Computed values

Mn7ZnN2 in P4/mmm, (100) surface, ending in Mn4N2 over Mn3Zn
functional: r2SCAN meta-GGA
work function: 3.9 eV

bixbyite In2O3 in Ia-3, Zr on In's site next to a vacancy of In
functional: r2SCAN meta-GGA
binding energy (positive if they attract) (Zr_In(+1) + v_In(-3) → Zr_In–v_In(-2)): 1.56 eV

c-boron arsenide, arsenic monovacancy
functional: HSE06 hybrid DFT
remark: v_As(+1) can rearrange into a lower defect; shallow levels aren't counted
highest stable charge: 1 e

Bi2MgO4 in C2/m, Al on Mg's site
functional: HSE06 hybrid DFT
transition level above valence band (+1/0): 3.22 eV
transition level below conduction band (+1/0): 0.01 eV